[PBE0-D3(BJ)] gas-phase reaction ZrCl4(NHMe2) → ZrCl4 + HNMe2: R(Zr-N_LG) in the reactant, LG = leaving group = 2.447 angstrom, total Wiberg-Mayer bond order to the dissociating ligand = 0.31, relaxed force constant of the dissociating bond = 79 N/m, Bader charge of the leaving ligand in the reactant = 0.08 e, electronic dissociation energy to unrelaxed fragments = 147 kJ/mol
[PBE0-D3(BJ)] gas-phase reaction Zr(SiH3)(NMe2)3 → Zr(SiH3)(NMe2)2 + NMe2: R(Zr-N_LG) in the reactant, LG = leaving group = 2.023 angstrom, total Wiberg-Mayer bond order to the dissociating ligand = 1.04, relaxed force constant of the dissociating bond = 302 N/m, Bader charge of the leaving ligand in the reactant = -0.55 e, electronic dissociation energy to unrelaxed fragments = 414 kJ/mol
[PBE0-D3(BJ)] gas-phase reaction Zr(NHMe)(NMe2)3 → Zr(NMe2)3 + NHMe: R(Zr-N_LG) in the reactant, LG = leaving group = 2.052 angstrom, total Wiberg-Mayer bond order to the dissociating ligand = 0.99, relaxed force constant of the dissociating bond = 277 N/m, Bader charge of the leaving ligand in the reactant = -0.60 e, electronic dissociation energy to unrelaxed fragments = 411 kJ/mol